| compound | case | method | remark | result |
|---|---|---|---|---|
| polar orthorhombic (Pca21) HfO2 with Er on 6.25% of the cation sites and compensating vacancies on 1.56% of the O sites | (111) film at 0% biaxial strain, one quasi-random Hf30Er2O63 cell, uniform polarization reversal with oxygen crossing the cation planes, through Pbcm | HSE06 on r2SCAN+rVV10 geometries | 4f levels left out | calculated VBM–CBM gap (at the transition state) 4.84 eV |
| Sr-site-substituted SrTiO3 in the perovskite structure (4 Ba per 8 f.u.) | one quasi-random cell, (110) film at -2% biaxial strain, space group Ama2 | HSE06 on r2SCAN+rVV10 geometries | not checked against measurements; for one orientation of the dopants | calculated VBM–CBM gap 3.45 eV |
| Pca2_1 ZrO2 with 12.5 cat.% Al clustered on adjacent cation sites and compensating V_O on 3.12% of O sites | stress-free, Zr28Al4O62 cell | HSE06 on r2SCAN+rVV10 geometries | not checked against measurements | calculated VBM–CBM gap (counting any defect levels) 5.08 eV |
| antipolar Pbca phase of Hf0.5Zr0.5O2 with Y and Mo substituted on 12.5% and 6.25% of the cation sites, respectively | stress-free, one quasi-random Hf13Zr13Y4Mo2O64 cell | r2SCAN+rVV10 | not checked against measurements | calculated VBM–CBM gap (counting any defect levels) 2.10 eV |
| perovskite phase of LaLuO3 | (110) film at 0% biaxial strain, space group P-1 | r2SCAN+rVV10 | not checked against measurements; 4f levels left out | calculated VBM–CBM gap 5.12 eV |
| Y/Cl co-substituted polar orthorhombic Hf0.5Zr0.5O2, Y at 6.25% of the cation sublattice and Cl at 3.12% of the anion sublattice | stress-free, one quasi-random Hf15Zr15Y2O62Cl2 cell | r2SCAN | not checked against measurements | calculated VBM–CBM gap (counting any defect levels) 4.43 eV |
| wurtzite GaN with 8.33% Mg and 8.33% Si on the cation sublattice | (0001) film at +2% biaxial strain, one quasi-random Ga40Mg4Si4N48 cell, lowest unconstrained path found for polarization reversal in 48 formula units | HSE06 on r2SCAN+rVV10 geometries | - | calculated VBM–CBM gap (at the transition state) 2.89 eV |
| V/N co-substituted polar orthorhombic ZrO2, V at 3.12% of the cation sublattice and N at 1.56% of the anion sublattice | stress-free, one quasi-random Zr31VO63N cell, uniform polarization reversal through the tetragonal structure | HSE06 on r2SCAN+rVV10 geometries | - | calculated VBM–CBM gap (at the transition state) 3.61 eV |
| polar orthorhombic (Pca21) HfO2 with Sc on 6.25% of the cation sites and compensating vacancies on 1.56% of the O sites | (001) film at +2% biaxial strain, one quasi-random Hf30Sc2O63 cell, uniform polarization reversal through the tetragonal structure | HSE06 on r2SCAN+rVV10 geometries | the tetragonal structure is no minimum here, so the path may pass by others | calculated VBM–CBM gap (at the transition state) 5.56 eV |
| O-deficient antipolar orthorhombic (Pbca) ZrO2 with 3.12% of the O sites vacant, uncompensated | clamped to the polar phase's (001) plane at -2% biaxial strain, in its own lowest orientation, Zr32O62 cell | HSE06 on r2SCAN+rVV10 geometries | not checked against measurements | calculated VBM–CBM gap (counting any defect levels) 1.88 eV |
| Zr-doped layered hexagonal Al0.75Sc0.25N with charge-compensating cation vacancies (Zr on 6.25%, vacancies on 2.08% of cation sites), layers held flat | clamped to the wurtzite phase's (0001) plane at -1% biaxial strain, one quasi-random Al32Sc12Zr3N48 cell | LDA | the same calculation in HSE06 missed its lab check | calculated VBM–CBM gap (counting any defect levels) 1.44 eV |
| polar orthorhombic (Pca21) ZrO2 with Sc on 12.5% of the cation sites and compensating vacancies on 3.12% of the O sites | clamped to the polar phase's (001) plane at +2% biaxial strain, in its own lowest orientation, one quasi-random Zr28Sc4O62 cell | r2SCAN+rVV10 | not checked against measurements | calculated VBM–CBM gap (counting any defect levels) 4.02 eV |
| polar orthorhombic (Pca21) ZrO2 with La on 6.25% of the cation sites and compensating vacancies on 1.56% of the O sites | clamped to the polar phase's (001) plane at -1% biaxial strain, in its own lowest orientation, one quasi-random Zr30La2O63 cell | LDA | not checked against measurements | calculated VBM–CBM gap (counting any defect levels) 3.40 eV |
| heterobilayer of parallel GaSe-type AlSe stacked on SnS2 in the AbC BccB configuration | sites lettered from the bottom, anions in capitals, strained to a common lattice | rev-vdW-DF2 with spin-orbit coupling | not checked against measurements | calculated VBM–CBM gap 0.61 eV |
| ZnS, layered hexagonal, buckling suppressed by constraint, Cd dopant on 50% of cation sites | stress-free, one quasi-random Zn24Cd24S48 cell | PBEsol | the same calculation in HSE06 missed its lab check | calculated VBM–CBM gap (counting any defect levels) 1.19 eV |
| polar orthorhombic (Pca21) HfO2 with Y on 6.25% of the cation sites and compensating vacancies on 1.56% of the O sites | (001) film at +1% biaxial strain, one quasi-random Hf30Y2O63 cell, uniform polarization reversal through the tetragonal structure | HSE06 on r2SCAN+rVV10 geometries | the tetragonal structure is no minimum here, so the path may pass by others | calculated VBM–CBM gap (at the transition state) 5.35 eV |
| cation-deficient rocksalt Zn0.67Mg0.33O with 8.33% In and 4.17% compensating vacancies on the cation sublattice | stress-free, one quasi-random Zn26Mg16In4O48 cell | LDA | the same calculation in HSE06 missed its lab check | calculated VBM–CBM gap (counting any defect levels) 1.60 eV |
| SnS-type monolayer of SnSiSe2 (Si and Se above, Sn and Se below) | relaxed from a polar start | LDA | not checked against measurements; another form is lower than the polar one | calculated VBM–CBM gap 0.50 eV |
| wurtzite ZnO with Al on 4.17% of the cation sites and compensating vacancies on 2.08% of the cation sites | stress-free, one quasi-random Zn45Al2O48 cell | HSE06 on r2SCAN+rVV10 geometries | this method missed its lab check | calculated VBM–CBM gap (counting any defect levels) 2.30 eV |
| polar orthorhombic (Pca21) HfO2 with Ti on 6.25% of the cation sites | (111) film at -2% biaxial strain, one quasi-random Hf30Ti2O64 cell, lowest unconstrained path found for polarization reversal in 32 formula units | HSE06 on r2SCAN+rVV10 geometries | - | calculated VBM–CBM gap (at the transition state) 4.78 eV |
| wurtzite Al0.67Sc0.33N with 4.17% Mg and 4.17% Hf on the cation sublattice | stress-free, one quasi-random Al28Sc16Hf2Mg2N48 cell | HSE06 on r2SCAN+rVV10 geometries | this method missed its lab check | calculated VBM–CBM gap (counting any defect levels) 4.25 eV |
| scandium and vanadium co-doped HfO2, monoclinic P21/c polymorph, 3.12% and 3.12% of cation sites respectively | stress-free, one quasi-random Hf30ScVO64 cell | LDA | not checked against measurements | calculated VBM–CBM gap (counting any defect levels) 1.54 eV |
| perovskite SrTiO3 with 6 Pb for Sr in 8 formula units | one quasi-random cell, stress-free, space group P4mm | PBEsol | not checked against measurements | calculated VBM–CBM gap 1.62 eV |
| perovskite BaTiO3/BaSnO3 (001) superlattice | 3 and 1 cation planes in turn, stress-free, space group Amm2 | HSE06 on r2SCAN+rVV10 geometries | not checked against measurements | calculated VBM–CBM gap 3.83 eV |
| antipolar Pbca phase of HfO2 with Ba and Nb substituted on 3.12% and 6.25% of the cation sites, respectively | stress-free, one quasi-random Hf29Nb2BaO64 cell | r2SCAN+rVV10 | not checked against measurements | calculated VBM–CBM gap (counting any defect levels) 3.12 eV |
| La/F co-substituted polar orthorhombic Hf0.5Zr0.5O2, La at 3.12% of the cation sublattice and F at 1.56% of the anion sublattice | stress-free, one quasi-random Zr16Hf15LaO63F cell, lowest unconstrained path found for polarization reversal in 32 formula units | HSE06 on r2SCAN+rVV10 geometries | - | calculated VBM–CBM gap (at the transition state) 5.71 eV |
| ZnO, layered hexagonal, buckling suppressed by constraint, Ca dopant on 41.7% of cation sites | stress-free, one quasi-random Zn28Ca20O48 cell | r2SCAN+rVV10 | the same calculation in HSE06 missed its lab check | calculated VBM–CBM gap (counting any defect levels) 2.14 eV |
| α-PbO2-type TiO2 with 2 W for Ti and 1 Ti vacancy in 16 formula units | lowest arrangement found, stress-free, space group C2 | HSE06 on r2SCAN+rVV10 geometries | not checked against measurements; the α-PbO2-type cell's phonons weren't tested | calculated VBM–CBM gap 3.95 eV |
| polar orthorhombic (Pca21) Hf0.5Zr0.5O2 with Mg on 6.25% of the cation sites and Ta on 12.5% of the cation sites | stress-free, one quasi-random Hf13Zr13Ta4Mg2O64 cell, uniform polarization reversal with the polar and spacer layers swapping roles | HSE06 on r2SCAN+rVV10 geometries | another path to the same state is lower | calculated VBM–CBM gap (at the transition state) 5.42 eV |
| antipolar Pbca phase of HfO2 with 12.5% Ti substitution on the cation sublattice | clamped to the polar phase's (111) plane at +2% biaxial strain, in its own lowest orientation, one quasi-random Hf28Ti4O64 cell | HSE06 on r2SCAN+rVV10 geometries | not checked against measurements | calculated VBM–CBM gap (counting any defect levels) 4.47 eV |
| antipolar orthorhombic (Pbca) HfO2 with Gd on 12.5% of the cation sites and compensating vacancies on 3.12% of the O sites | clamped to the polar phase's (001) plane at 0% biaxial strain, in its own lowest orientation, one quasi-random Hf28Gd4O62 cell | r2SCAN | not checked against measurements; 4f levels left out | calculated VBM–CBM gap (counting any defect levels) 4.37 eV |
| wurtzite AlN with 8.33% Mg and 8.33% Hf on the cation sublattice | (0001) film at -1% biaxial strain, one quasi-random Al40Mg4Hf4N48 cell, lowest unconstrained path found for polarization reversal in 48 formula units | HSE06 on r2SCAN+rVV10 geometries | - | calculated VBM–CBM gap (at the transition state) 3.53 eV |